DFT results

1. m-ZrO2, Ta–N defect pair (Ta_{Zr}–N_{O}), charge -1, spin 1/2, on the O site with 4 Zr at a mean 2.21 Å, about C1 symmetry, nucleus: Ta with 6 O at 2.06 to 2.26 Å and 1 N at 2.11 Å, part of the defect and with the most spin: DD-PBE0 on HSE06 geometries net spin on the atom (in its Voronoi cell) 0.566 electrons
2. rutile SnO2 [P42/mnm], Mo on Sn's site, charge +1, spin 1/2, about D2h symmetry, nucleus: Sn with 6 O at 2.06 to 2.11 Å, 3.73 Å from the atom with the most spin, mean of 4 alike: PBEsol on HSE06 geometries net spin on the atom (in its Voronoi cell) 0.002 electrons